IrCo<sub>3</sub>Ni (R3m), (11-20) facet, 5.1-Å-thick slab by LDA => net magnetization 1.19 μB per atom
Mn2Pd4MgBi (C2/m) by r²SCAN => net magnetization 1.14 μB per atom
Ni<sub>2</sub>AuCu (I-4m2), (100) facet, 3.7-Å-thick slab by HSE06 (remark: doubtful) => net magnetization 0.49 μB per atom
LaMnTiGe<sub>2</sub> (I-4m2), (100) facet, 4.1-Å-thick slab by r²SCAN (remark: doubtful) => net magnetization 0.30 μB per atom
NiC<sub>4</sub>N<sub>2</sub>H<sub>8</sub>O<sub>4</sub> (C2/m), two-dimensional crystal, 1L by vdW-DF2 => net magnetization 0.11 μB per atom
scheelite-type PrAsO<sub>4</sub> by HSEsol => net magnetization 0.33 μB per atom
V<sub>2</sub>Pt<sub>3</sub>Se<sub>5</sub>Te<sub>5</sub> (Cm), two-dimensional crystal, 1L by HISS => net magnetization 0.14 μB per atom
USiSe (I4/mmm), (100) facet, 3.9-Å-thick slab by PBEsol => net magnetization 0.62 μB per atom